First-principles data

| crystal | space group | theory | remark | result |
|---|---|---|---|---|
| BaFeBr4 | I4_122 | HSE06 | - | computed minimum direct band gap 3.61 eV |
| K3TbCl6 | P21/c | HSE06 | 4f levels left out | computed minimum direct band gap 6.94 eV |
| C4H4Li2O6 | P2_1/c | HSE06 | - | computed minimum direct band gap 5.71 eV; computed band gap with SOC 5.71 eV |
| KAl2Br7 | P2_1/c | r²SCAN+rVV10 | - | computed minimum direct band gap 4.77 eV |
| TlAcBi2O6 | R3 | HSE06 | - | computed minimum direct band gap 3.31 eV; computed band gap with SOC 3.00 eV; computed smallest direct gap including spin–orbit coupling (SOC) 3.03 eV |
| AcCmZr2O7 | Imma | HSE06 | - | computed minimum direct band gap 4.96 eV; computed band gap with SOC 4.44 eV |
| ZrSiTe4 | Cmc2_1 | r²SCAN+rVV10 | - | computed minimum direct band gap 0.56 eV; computed band gap with SOC 0.44 eV |
| Cu3(PO4)2·H2O | C2/c | r²SCAN | - | computed minimum direct band gap 1.18 eV |
| AuInSnSe3 | Cmcm | HSE06 | - | computed minimum direct band gap 0.79 eV; computed band gap with SOC 0.61 eV; computed smallest direct gap including spin–orbit coupling (SOC) 0.75 eV |
| Eu5Ru2O12 | C2/m | HSE06 | - | computed minimum direct band gap 2.10 eV |
| 6H-perovskite Ba3ZnSb2O9 | - | HSE06 | - | computed minimum direct band gap 4.13 eV; computed band gap with SOC 4.13 eV; computed smallest direct gap including spin–orbit coupling (SOC) 4.13 eV |
| ordered Ba0.5Sr0.5As | P-62m | HSE06 | - | computed minimum direct band gap 1.28 eV; computed band gap with SOC 0.84 eV |
| Ba2LuS3Br | P4/nmm | r²SCAN+rVV10 | - | computed minimum direct band gap 2.94 eV |
| GaCmO3 | Pnma | HSE06 | - | computed minimum direct band gap 4.94 eV; computed band gap with SOC 4.37 eV |
| CrTiGeO6 | P42nm | r²SCAN+U | - | computed minimum direct band gap 0.82 eV |
| Tl2HgCl2F2 | I4/mmm | HSE06 | - | computed minimum direct band gap 3.91 eV; computed band gap with SOC 2.90 eV; computed smallest direct gap including spin–orbit coupling (SOC) 3.84 eV |
| AgHfSi2O7 | C2 | HSE06 | - | computed minimum direct band gap 2.18 eV; computed band gap with SOC 2.09 eV |
| PbZr3O4F6 | Fm-3m | HSE06 | - | computed minimum direct band gap 4.88 eV; computed band gap with SOC 3.83 eV; computed smallest direct gap including spin–orbit coupling (SOC) 4.44 eV |
| CsRbSiOSeS | C2/m | HSE06 | - | computed minimum direct band gap 4.19 eV; computed band gap with SOC 4.03 eV |
| LiBaAuSe2 | Cmme | r²SCAN+rVV10 | - | computed minimum direct band gap 1.41 eV; computed band gap with SOC 1.14 eV |
| PdCrO4 | I4_1md | HSE06 | - | computed minimum direct band gap 1.31 eV |
| Sr3UO6 | P2_1/c | HSE06 | - | computed minimum direct band gap 4.17 eV; computed band gap with SOC 3.81 eV; computed smallest direct gap including spin–orbit coupling (SOC) 3.85 eV |
| LaY3S6 | P2_1/m | HSE06 | - | computed minimum direct band gap 1.88 eV; computed band gap with SOC 1.87 eV |
| Cs2LiBiBr6 | Fm-3m | HSE06 | - | computed minimum direct band gap 4.12 eV; computed band gap with SOC 2.74 eV; computed smallest direct gap including spin–orbit coupling (SOC) 3.14 eV |
| LiLaGeO4 | Pbcn | HSE06 | - | computed minimum direct band gap 6.22 eV; computed band gap with SOC 6.23 eV |
| Na2CeCu2S4 | C2/m | HSE06 | - | computed minimum direct band gap 1.46 eV; computed band gap with SOC 1.18 eV; computed smallest direct gap including spin–orbit coupling (SOC) 1.39 eV |
| LiInSiO4 olivine | - | r²SCAN | - | computed minimum direct band gap 4.00 eV |
| C18H16Cl2 | P-1 | HSE06 | - | computed minimum direct band gap 4.16 eV; computed band gap with SOC 4.05 eV |
| YMnInSe3 | P2_1/m | HSE06 | - | computed minimum direct band gap 2.21 eV |
| Ag3Sc3TiS8 | R-3m | HSE06 | - | computed minimum direct band gap 1.67 eV; computed band gap with SOC 1.62 eV |
| NaSi2O4(OH)·H2O | Fdd2 | HSE06 | - | computed minimum direct band gap 7.00 eV; computed band gap with SOC 6.98 eV |
| Ca2SnS3 | P-3m1 | r²SCAN | - | computed minimum direct band gap 1.98 eV; computed band gap with SOC 1.94 eV |